Ti3Nb3Al2C4 (space group P-3m1, no. 164) ((10-10) in-plane biaxial strain of -1.5%) was studied in SevenNet-l3i5 (machine-learned potential), where its atomic volume equals 13.0 Å³/atom.

Within DFT-PBE, Na2O (space group Fm-3m) (+2.4% uniaxial strain along [111], other dimensions held) is found to have an E_strained − E_unstrained of 1.712 meV/atom and a uniaxial stress σ (positive in tension) of 1.680 GPa.